First-principles data

MgTa1.786Bi0.214O6 (P42/mnm), random-alloy phase; r2SCAN; mean nearest neighbour distances (Ta–O): 1.99 Å; mean nearest neighbour distances (Bi–O): 2.08 Å